Q: What does EAM (force field) give for Ti4Co16Cu3Ni (space group P-43m)?
A: The G_VRH is 61.91 GPa, the E_VRH is 163.6 GPa, the highest zone-center phonon frequency of the computed cell is 441.8 1/cm, the E_mix (ref. TiCo4Cu and TiCo4Ni, both F-43m) is -0.038 meV/atom, the VRH Poisson's ratio is 0.322 and the longitudinal acoustic velocity (polycrystalline average) is 5.561 km/s.